[collision-limit rate theory on PW6B95-D3(BJ)//ωB97X-D3(BJ)] the gas-phase protolysis TiH2CpCl + H2 → TiH3Cp + HCl (remark: the same calculation in ωB97M-V missed its lab check on rates; no saddle was found, and the real rate may be far lower): log10 of an upper bound on the rate constant in cm³ molecule⁻¹ s⁻¹ (100 °C, high-pressure limit) = -36.8, log10 of an upper bound on the rate constant in cm³ molecule⁻¹ s⁻¹ (200 °C, high-pressure limit) = -30.6, log10 of an upper bound on the rate constant in cm³ molecule⁻¹ s⁻¹ (300 °C, high-pressure limit) = -26.6, log10 of an upper bound on the rate constant in cm³ molecule⁻¹ s⁻¹ (400 °C, high-pressure limit) = -23.7
[collision-limit rate theory on PBE0-D3(BJ)//ωB97X-D3(BJ)] gas-phase ligand-exchange reaction WBr5 + AlCl3 → WBr4Cl + AlBrCl2 (remark: not checked against measurements; no saddle was found, and the real rate may be far lower; strong spin-orbit coupling is left out): log10 of an upper bound on the rate constant in cm³ molecule⁻¹ s⁻¹ (100 °C, high-pressure limit) = -9.8, log10 of an upper bound on the rate constant in cm³ molecule⁻¹ s⁻¹ (200 °C, high-pressure limit) = -9.8, log10 of an upper bound on the rate constant in cm³ molecule⁻¹ s⁻¹ (300 °C, high-pressure limit) = -9.7, log10 of an upper bound on the rate constant in cm³ molecule⁻¹ s⁻¹ (400 °C, high-pressure limit) = -9.7